Calculated properties

When La2Pd2Cd (P4/mbm) is calculated with DFT (r2SCAN), the energy of formation is -0.80 eV per atom. When SrI2-type CaCl2 is calculated with r2SCAN+rVV10, the energy of formation is -2.81 eV per atom. As measured, CaCl2 (Pnnm) has a formation enthalpy of -795.8 kJ/mol. When TaOsSi (F-43m) is calculated with DFT (r2SCAN), the energy of formation is -0.30 eV per atom. When K2RhF6 (P-3m1) is calculated with DFT (r2SCAN), the energy of formation is -2.46 eV per atom.